First-principles data

| formula | space group | lab value | functional | result |
|---|---|---|---|---|
| spinel magnesium orthogermanate | - | density 4.389 g/cm³ (spinel, single crystal, 298 K) | r²SCAN | D_calc 4.39 g/cm^3; energy above the lowest-energy combination of other phases -18 meV atom⁻¹; cohesive energy of the solid 5.23 eV/atom |
| cubic Cu4PtGd | F-43m | - | r2SCAN+rVV10 | maximum local moment m_max 7.10 μB; saturation magnetization 1.03 T; absolute value of the spin polarization at EF 21 %; E(lowest non-FM order) − E(FM) 23 meV per magnetic atom |